Calculations on an MFM capacitor at V = 0 (film: Pca21 ZrO2 (001), both electrodes: TiN (111) with Ti termination) (8 cation planes thick, rock-salt TiN strained to fit the film, abrupt single-domain model, polarization counted from cubic fluorite, with 1/2 H added for each outermost cation at its top interface, polarized away from the top interface) with RPBE on r2SCAN+rVV10 geometries (remark: not checked against measurements; includes any change in the interface's reconstruction) yield an energy change from the stoichiometric interface (relative to H2 at 0 K, uncorrected) of -0.44 eV per H added.
Calculations on an orthorhombic (Pca2_1) HfO2(001) ferroelectric capacitor with Mo(110) electrodes at zero bias (8 cation planes thick, bcc Mo strained to fit the film, abrupt single-domain model, polarization counted from cubic fluorite, with 1/2 H added for each outermost cation at its top interface, polarized toward the top interface) with PBEsol with a finer k-mesh on r2SCAN+rVV10 geometries (remark: not checked against measurements; includes any change in the interface's reconstruction) yield an energy change from the stoichiometric interface (relative to H2 at 0 K, uncorrected) of -0.76 eV per H added.
With LDA on r2SCAN+rVV10 geometries, we obtain for an MFM capacitor at V = 0 (film: Pca21 Hf0.5Zr0.5O2 (001), both electrodes: TiN (111) with N termination) (thickness 8 cation planes, ordered alloy, NaCl-type TiN strained to the film, abrupt single-domain model, cubic fluorite as the polarization reference, top interface with 1/2 additional H per outermost cation, polarization down (away from the top)) (remark: not checked against measurements; an electrode reconstructed; an electrode reconstructed in the reference capacitor; includes any change in the interface's reconstruction) an energy change from the stoichiometric interface (relative to H2 at 0 K, uncorrected) of -1.50 eV per H added.